[hybrid DFT (HSE06)] monoclinic Ba2CaMgN8 (C2) (remark: doubtful: the cell and its end members may not have kept one structure): energy relative to the composition-weighted average of BaCaN4 and BaMgN4 in their C2 forms = 26.14 meV/atom